SiBrI2(ads) → SiI2(ads) + Br(ads) on Si-terminated tetragonal MoSi2(112) by RPBE//rev-vdW-DF2 (remark: the surface itself rearranges) → barrier height from the adsorbed reactant to the transition state 0.46 eV